DFT results

Mg/Zr co-substituted wurtzite AlN with cation-site fractions of 16.7% Mg and 16.7% Zr, (0001) epitaxial film, +1% biaxial strain, alloy modeled by one Al32Mg8Zr8N48 SQS | r²SCAN+rVV10 | volume per cation site 23.15 Å3 | c-to-a ratio 1.522 | internal parameter u averaged over the cell 0.3956 | mean biaxial stress (tension positive) 3.0 GPa
S substituting for Si at the Σ9 (221)[1-10] symmetric tilt grain boundary in fluorite CoSi2, solute coverage 2.36 atoms/nm² | r²SCAN + Landauer transport (remark: this method missed its lab check on pure metals' clean boundaries; may not be converged) | additional specific resistance due to the solute -0.12 fΩ m² | specific resistance (resistance × area) 1.86 fΩ m² | 1 − T̄ (T̄ = mean electron transmission probability) 60.1 % | Landauer–Büttiker conductance per unit area 0.3237 ×10¹⁵ S/m²
formation of CO2* and H* from COOH* on the Mo/N-terminated β-Mo2N(001) slab | r²SCAN+rVV10//rev-vdW-DF2 (remark: the same calculation in rev-vdW-DF2 missed its lab check) | intrinsic activation energy of the surface step, from the adsorbed reactant 0.88 eV
fluorine interstitial in low-density a-InGaZnO4 with a density of 5.24 g cm⁻³, site occupied as fluoride at defect charge -1, F lying 2.21 Å from one Zn and 2.22 and 2.63 Å from two In cations, electron chemical potential at the CBM, ½F2 reference state | DD-PBE0 (remark: a learned potential made the glass; not checked against measurements; one site in one model) | defect formation energy E^f[X^q] for q = -1 -4.03 eV
freestanding HfO2 membrane with (111) faces and 5 cation layers, derived from the polar oIII polymorph (Pca2_1), c-axis polarization, per 45 Å² cell: 1 extra OH⁻ on the positive side, 1 extra H⁺ on the negative side | r²SCAN on r²SCAN+rVV10 geometries (remark: not checked against measurements) | surface formation energy (mean of both faces, relative to the crystal and free H2O at 0 K) 1.06 J m-2 | energy above the monoclinic bulk (space group P21/c), with H2O referenced to the free molecule at 0 K 359.1 meV per cation | bulk energy difference ΔE, parent phase minus monoclinic (P21/c) phase 61.7 meV per cation | reaction energy relative to the bare film per pair of charges added to the surfaces, with uptake of H2O (negative if favorable) -2.473 eV
free pair of neutral gallium and mercury atoms, different orbitals for different spins, lowest state found | scalar-relativistic r²SCAN | S² expectation value at an internuclear distance of 2.4 Å 0.76 | S² expectation value at an internuclear distance of 2.6 Å 0.76
amorphous indium zinc oxide with an atomic In:Zn ratio of 1:5, O vacancy (charge +1; the missing O was bonded to 1 In and 3 Zn; nearest metals Zn at 2.0 Å, In at 2.0 Å, Zn at 2.3 Å, Zn at 2.4 Å and Zn at 3.6 Å) | HSE06 on r²SCAN geometries (remark: not checked against measurements; a learned potential made the glass; this form is never the stable one in HSE06) | RMS field spread σB of the whole In, Ga and H EPR hyperfine pattern about its center of gravity 117.6 mT | residual In, Ga and H hyperfine-induced ESR width without the dominant nucleus (SD of the full spectrum about its centre) 5.4 mT | participation ratio (PR) of the spin density as a fraction of a roughly 150-atom cell 0.082
bare Cu(111) slab, reaction C2H5S* + H2O → EtSH + OH* at a full inhibitor layer of ethanethiol (bound by EtSH → C2H5S* + ½ H2; 6.1 per nm²), at a gas pressure of 10 Pa, in a 1.48 nm² simulation cell | transition-state theory on r²SCAN+rVV10 (remark: this method missed its lab check on layers' densities and losses; a lower path may exist) | log10 of net reaction events per site per second at 150 °C, disregarding competing reactions -14.6 | log10 of net reaction events per site per second at 250 °C, disregarding competing reactions -10.7 | log10 of net reaction events per site per second at 350 °C, disregarding competing reactions -8.2 | log10 of net reaction events per site per second at 450 °C, disregarding competing reactions -6.3
ferroelectric LiTaO3 [R3c, rhombohedral], C_{Li} | r2SCAN | Q_Bader(C), q = +3 2.34 e | Q_Bader(C), q = +1 1.22 e
free pair of neutral neon and platinum atoms, lowest state found, a positive value means Pt is the positive end of the dipole | scalar-relativistic r²SCAN | dipole moment μ at an interatomic distance of 1.2 Å -3.17 D | dipole moment μ at an interatomic distance of 1.3 Å -2.55 D | dipole moment μ at an interatomic distance of 1.4 Å -2.07 D | dipole moment μ at an interatomic distance of 1.5 Å -1.69 D | dipole moment μ at an interatomic distance of 1.6 Å -1.39 D | dipole moment μ at an interatomic distance of 1.8 Å -0.95 D
B2 ZrRu [Pm-3m, cubic], geometry optimized at the r²SCAN level | r²SCAN+SOC | ρ₀λ product (constant mean free path approximation) 17.5 ×10⁻¹⁶ Ω m²
single Mn atom on freestanding 1T-HfS2 monolayer with one S vacancy in the top S layer, adsorption site on approach from below | r²SCAN+rVV10 (remark: this method missed its lab check) | out-of-plane position relative to the sheet center plane -1.77 angstrom
ceria (CeO2), B_{Ce} | r²SCAN with HSE06 band edges (remark: r2SCAN misplaces the host's 4f levels; the host's gap may be too narrow; the carriers probably lie mostly on the host's atoms; this method missed its lab check) | (+3/−1) CTL above the VBM 1.45 eV | (+3/−1) CTL below the CBM 2.18 eV
methylated amorphous SiO2 as a model for SiOCH, with 2.8 Si–CH3 nm⁻² and 1.4 OH nm⁻², reaction O-H* + CoCp(CO)2 → O-Co(CO)2* + CpH (CoCp(CO)2 = dicarbonyl(cyclopentadienyl)cobalt) at a full inhibitor layer of bis(dimethylamino)dimethylsilane (bound by SiMe2(NMe2)2 + H* → SiC4H12N* + C2H7N; 0.7 per nm²), at a gas pressure of 10 Pa, in a 1.45 nm² simulation cell | transition-state theory on rev-vdW-DF2//r²SCAN+rVV10 (remark: not checked against measurements; one patch of a glass that a learned potential made; the slab may have a lower form; with estimated vibrations) | log k (base 10, k in s⁻¹) for the surface reaction from the adsorbed state at 250 °C -5.9
TiSi2 [Fddd, orthorhombic], solute Mn atoms, rich conditions defined by equilibrium with the elemental solids or by vacancy formation energies falling to zero, other intermetallic or compound phases disregarded | r2SCAN (remark: not checked against measurements) | equilibrium Ea for interstitial diffusion from the ground-state site, Ti-rich 2.53 eV | equilibrium Ea for interstitial diffusion from the ground-state site, Si-rich 3.14 eV
layered hexagonal phase of GaN containing magnesium at 12.5% and hafnium at 12.5% of the cation sites, constrained to stay flat, no applied stress, one SQS realization with cell contents Ga36Mg6Hf6N48 | r²SCAN+rVV10 | CN_eff(N) 3.9 | mean N bond length 1.996 angstrom